{"formula": "Sn6MgLi10F36", "sg": "P312, trigonal", "xc": "r2SCAN+rVV10", "enthalpy of formation [eV atom⁻¹]": -2.98}
{"formula": "LiRbGeF6", "sg": "F-43m, cubic", "xc": "r²SCAN", "enthalpy of formation [eV atom⁻¹]": -2.93}